crystal & case & theory & remark & reaction energy of the ligand's uptake [eV] \\
\hline
AlF$_3$/α-AlF$_3$(01$\bar{1}$2) with one AlF$_3$ unit added & reaction Al(NMe2)* + F* + HNMe2(g) → Al(NMe2)2* + HF(g) at the added Al atom (originally bonded to 5 F), 1.92 nm² cell & RPBE//r2SCAN+rVV10 & not checked against measurements & 1.47 \\
a-HfO$_2$ with 6.7 F/nm² & reaction HfCl3* + F* + SiCl4(g) → HfCl4* + SiFCl3(g) at a top Hf atom (originally bonded to 5 F and 1 O), 1.19 nm² cell & ωB97M-V//r2SCAN+rVV10 & not checked against measurements; a state may be metastable; one patch of a glass that a learned potential made; the surface is metastable, as it has a lower form & -0.29 \\
a-Al$_2$O$_3$ with 7.2 F/nm² & reaction AlCl2* + F* + HCl(g) → AlCl3* + HF(g) at a top Al atom (originally bonded to 2 O and 2 F), 1.11 nm² cell & ωB97M-V//r2SCAN+rVV10 & not checked against measurements; a state may be metastable; one patch of a glass that a learned potential made; the surface is metastable, as it has a lower form & 1.11 \\
amorphous AlOF (a-AlOF) & reaction AlH2* + F* + H2(g) → AlH3* + HF(g) at a top Al atom (originally bonded to 4 F and 2 O), in a rebuilt form of the surface, 1.39 nm² cell & ωB97M-V//r2SCAN+rVV10 & not checked against measurements; a state may be metastable; one site of one small amorphous model & 3.43 \\